First-principles data

[r²SCAN+rVV10] Hg0.743Cd0.257Te (F-43m), random alloy: heat of formation = -0.25 eV per atom
[r²SCAN+rVV10] GeAs2Te4 (R-3m): heat of formation = 0.00 eV per atom
[r2SCAN meta-GGA] Ba0.5Sr0.5Cu2O2 (I4_1/amd), random solid solution: heat of formation = -1.51 eV per atom
[r²SCAN+U] YTi0.125Al0.875O3 (Pnma), random solid solution: heat of formation = -3.70 eV per atom
[r²SCAN+rVV10] Be2PbTl2F8 (R-3m): heat of formation = -2.86 eV per atom
[r²SCAN+rVV10] ScCe3O4Br4 (Amm2): heat of formation = -3.15 eV per atom
[r²SCAN+rVV10] NbP2S6 (P1): heat of formation = -0.53 eV per atom
[r2SCAN meta-GGA] Ga0.923B0.077N (F-43m), random solid solution: heat of formation = -0.63 eV per atom